First-principles data

crystal & symmetry & functional & volume [Å³ per atom] \\
\hline
ScZn2Te3H & P-6m2 & PET-MAD-S 1.6 (machine-learned potential) & 20.8 \\